Q: What does RPBE ΔSCF on r2SCAN+rVV10 geometries give for a Cl atom (bonded to Nb; Cl-Nb 2.34 Å) of intact adsorbed NbCl5 on 0.25 ML O(fcc)/Ir(111)-(2×2) (at a coverage of 0.98/nm²) (remark: its lab check passed, but had no case like this; partly dissociated, with a bond stretched by over 18%; at best metastable, as a reacted form is lower; a bond of the surface opens)?
A: The Cl 2p3/2 core-level binding energy relative to EF (calibrated against one experimental peak) is 197.39 eV.

Q: What does PBE0-D3(BJ)//ωB97X-D3(BJ) give for the gas-phase oxidative addition Pt(CH3)2(CO)2 + GeH4 → PtH(GeH3)(CH3)2(CO)2 (remark: the same calculation in ωB97M-V missed its lab check on activation energies)?
A: The activation enthalpy ΔH‡ at 298 K for the singlet pathway from isolated reactants is 77.2 kJ mol⁻¹.

Q: What does HSE06 on r2SCAN geometries give for S on C's site at the Si core of the basal 90° Shockley partial in SiC (P63mc) (4H polytype, Burgers vector 1/3⟨1-100⟩, line along ⟨11-20⟩, glide plane (0001), core structure: glide set, with the single-period reconstruction, one defect per 12.3 Å of line) (remark: the same calculation in r2SCAN missed its lab check in Si)?
A: The segregation energy to the dislocation for charge state +2, sign chosen so that positive means attraction is 1.26 eV.

Q: What does PBEsol give for O-deficient orthorhombic Pca2_1 ZrO2 with uncompensated vacancies on 3.12% of the O sites (film normal (001), 0% biaxial strain, Zr32O62 supercell, collective polarization reversal by polar-spacer layer role swap) (remark: not checked against measurements)?
A: The reaction energy of polarization switching, E_final − E_initial, without dopant rearrangement is 12.9 meV per formula unit and the half the switched polarization along c is 55.9 μC/cm2.

Task: estimate the PBE0-D3(BJ)//ωB97X-D3(BJ) result for the homogeneous gas reaction in which TaHI4 and SiH4 swap ligands to yield TaH2I3 and SiH3I (remark: not checked against measurements).
Answer: ΔrH(298 K) 59.5 kJ mol⁻¹

Q: What does PBEsol ΔSCF on r2SCAN+rVV10 geometries give for a C atom (in C4H13N2Si; bonded to 3 H and N; one of 4 alike) of the adsorbed product of the step SiH(NMe2)3 → SiH(NMe2)2* + NMe2* on bare w-ZnO(10-10) (at a coverage of 0.75/nm²) (remark: not checked against measurements; the product may have lower forms)?
A: The C 1s binding energy shift with respect to C bound to 3 H and one N in gaseous tris(dimethylamino)silane is 0.58 eV.

Task: estimate the r2SCAN molecular dynamics result for the N PKA in GaN (P6_3mc, no. 186) (WZ, PKA coordinated by 4 Ga, 192 atoms, 0 K, recoil ≈3° off a bond axis and toward that neighbor, 3° to a PKA→bonded neighbor vector, 71° to c, impact parameter b = 0.1 Å for Ga 1.9 Å downrange).
Answer: max. KE of any other atom (E_PKA = 11.9 eV) 4.3 eV, max. KE of any other atom (E_PKA = 14.3 eV) 5.4 eV, max. KE of any other atom (E_PKA = 17.2 eV) 6.7 eV, max. KE of any other atom (E_PKA = 20.6 eV) 8.3 eV, max. KE of any other atom (E_PKA = 24.8 eV) 10.3 eV and max. KE of any other atom (E_PKA = 27.1 eV) 11.4 eV

Task: estimate the r2SCAN+rVV10 result for the band of the C-C stretch of CH3 bonded to C (mixed with the rock of CH3 bonded to C; one mode per cell) at the reacting site before the step O-Ru(EtCp)* + N2H4 → O-Ru(NHNH2)* + EtCpH (earlier: Ru(EtCp)(dmpd) binds at O-H and loses dmpd as Hdmpd; dmpd = 2,4-dimethylpentadienyl) on α-cristobalite SiO2(101) with 4.9 single silanols per nm² (1.6 nm² cell) (remark: such values missed their lab check in r2SCAN+rVV10).
Answer: harmonic normal-mode frequency 989 1/cm and harmonic wavenumber after deuteration (H → D) 767 1/cm

Task: estimate the r2SCAN on r2SCAN+rVV10 geometries result for the reaction Ge-Se + CH3OH → Ge-OCH3 + H-Se of one molecule with one Ge-Se bond in GeSe in non-crystalline form (at one 2.58 Å bond picked as typical, with the attacked Ge bonded to 2 Se and 1 Ge, and the leaving Se to 3 Ge at angles of 92° and 93° to the bond) (remark: barely checked against measurements; a learned potential made the glass; other bonds change too; probably about 0.2 eV too low, to judge by coupled cluster on molecules; includes a lasting rearrangement of the glass).
Answer: relative TS energy ΔETS (w.r.t. the gas-phase reactant and guest-free glass) 2.35 eV

Q: What does LAK with a full core hole on r2SCAN geometries give for an O atom (neighbours Ga at 1.85 Å (which has 4 O), Zn at 1.91 Å (4 O), In at 2.18 Å (6 O)) in amorphous mixed oxide of indium, gallium and zinc in the atomic proportions 1:2:1 (quenched structure 8, no defects, broadening of 1 eV, energy axis shifted so the ZnO peak matches experiment) (remark: not checked against measurements; a learned potential made the glass)?
A: The X-ray absorption cross-section σ at O K-edge peak 1 of 3 is 1.20 Mb, the O K-edge XAS peak cross-section (peak 2 of 3) is 0.94 Mb and the O K-edge NEXAFS cross section at the 3rd of 3 maxima is 0.47 Mb.

Task: estimate the HSE06 result for a pair made of a zinc-on-gallium substitution and a hydrogen interstitial in beta-Ga2O3 (C2/m, no. 12) (charge +1, spin 1/2, on the Ga site with 4 O at a mean 1.84 Å, about C1 symmetry, nucleus: Ga with 6 O at 1.92 to 2.06 Å, 2.04 Å from the atom with the most spin) (remark: the sign means little, as η is near 1).
Answer: CQ(⁶⁹Ga) 11.6 MHz and η_EFG 0.95

Task: estimate the PBEsol on r2SCAN+rVV10 geometries result for perovskite SrZrO3 with 1 Ga for Zr and 1 F for O in 8 formula units (lowest arrangement found, stress-free, space group P1, pseudocubic axes a ≤ b ≤ c) (remark: not checked against measurements).
Answer: a-axis Born effective charge averaged over the Sr atoms 2.50 e, mean Born charge of strontium in the b direction 2.51 e, mean Born effective charge Z*cc of Sr 2.49 e, a-axis Born effective charge averaged over the Zr atoms 5.84 e, mean Born charge of zirconium in the b direction 5.82 e and mean Born effective charge Z*cc of Zr 5.70 e

Q: What does r2SCAN+rVV10 give for a surface O atom (bonded to 3 Al, and to C of the adsorbate; 0.2 Å above the adsorbate-free surface's top heavy atom) beside intact adsorbed acetic acid on bare (1-102) surface of α-Al2O3 (at a coverage of 0.82/nm²) (remark: at best metastable, as a reacted form is lower)?
A: The shortest O–Al bond length is 1.90 Å, the longest O-Al bond distance is 2.15 Å and the substrate–adsorbate bond distance d(O–C) is 1.51 Å.

Q: What does r2SCAN molecular dynamics give for the recoil ejection of Br from the surface of (001) face of monoclinic HfO2, reconstructed while bare and then modified by replacing O with 2 Br at 2.8 per nm² (primary knock-on atom Br in the topmost position, 1 Br–Hf bond to the slab, directed along the normal toward vacuum, 1.06 nm² cell, 0 K) (remark: not checked against measurements)?
A: The estimated final outward KE of ejected Br following a recoil of 5.896 eV is 0.34 eV and the estimated final outward KE of ejected Br following a recoil of 7.334 eV is 1.83 eV.

Q: What does ωB97M-V/C-PCM//B3LYP-D4 give for the aqueous cleavage of the Si-H bond of SiH(CH3)2-H (a cluster model of hydrogen-rich SiC or SiCO) by F⁻ (3 extra explicit H2O, [etchant] = 1 M, associative pathway) (remark: this method missed its lab check; a structure keeps a stray imaginary mode)?
A: The Gibbs free energy of the first intermediate (adduct) relative to the separated reactants at 25 °C is 80.4 kJ mol⁻¹.

Q: What does HSE06 on r2SCAN geometries give for a Ga atom (bonded to 4 O; 3.23 Å from the defect) at an O vacancy holding one H (charge -1; as H on metal; the missing O was bonded to 2 In, 1 Ga and 1 Zn; nearest metals In at 1.7 Å, Ga at 2.0 Å, In at 2.4 Å, Zn at 2.7 Å and Zn at 3.4 Å) in InGaZnO4 in a low-density amorphous state at 4.75 g/cm³ (remark: such values missed their lab check; a learned potential made the glass; it may ionize in a larger cell; metals trap two of the electrons, and in HSE06 such forms are almost never as stable as charge +1)?
A: The ⁷¹Ga NMR quadrupolar coupling parameter C_Q is -20.1 MHz.